Calculations on tetragonal ZrVAs (I4/mmm, no. 139) with r²SCAN+D3(BJ)-ATM yield a formation energy of -1.0 eV/atom.
With HSE06, we obtain for AuInO2 (R-3m) a formation energy of -1.0 eV/atom.
With optPBE-vdW, we obtain for orthorhombic TiRu2IrAl2 (Cmmm, no. 65) a formation energy of -0.9 eV/atom.
Calculations on GeTiO4 (Cmmm) with PBEsol yield a formation energy of -2.4 eV/atom.
Calculations on rhombohedral Cs2SnTeO6 (R3, no. 146) with LDA (remark: doubtful: it includes the strain energy of another functional's geometry) yield a formation energy of -1.8 eV/atom.
Calculations on Hf2OSe (R3m) with MACE-MPA-0 (machine-learned potential) yield a formation energy of -1.6 eV/atom.
With HSE06, we obtain for tetragonal BaAu5Zn (I-4m2, no. 119) a formation energy of -0.4 eV/atom.
With r2SCAN, we obtain for hexagonal Zr6Si2Al (P-62m, no. 189) a formation energy of -0.6 eV/atom.